DFT results

* FePd8Al2 (C2/m): r²SCAN closest Pd–Al contact distance 2.49 Å, closest Fe–Pd contact distance 2.54 Å
* VTl₄Se₄ (I-42m, #121): r²SCAN+rVV10 closest V–Se contact distance 2.36 Å, closest Tl–Se contact distance 2.95 Å
* Hf₇N₈ (P-1, #2): r²SCAN closest Hf–N contact distance 2.19 Å
* WCs₂I₆ (Fm-3m, #225): r²SCAN+U+rVV10 closest W–I contact distance 2.78 Å, closest Cs–I contact distance 4.06 Å